C8H9IN2O3 (P-1, no. 2) was studied in DFT-LDA, where its theoretical energy gap equals 3.07 eV.
Within PBEsol+SOC, Ru3PuB2 (P6/mmm, no. 191) is found to have a density of states within about 0.2 eV of the Fermi energy of 1.132 states/eV per atom, a largest local magnetic moment (spin contribution) of 4.248 μ_B and a maximum absolute site-resolved orbital moment m_orb of 2.613 μ_B.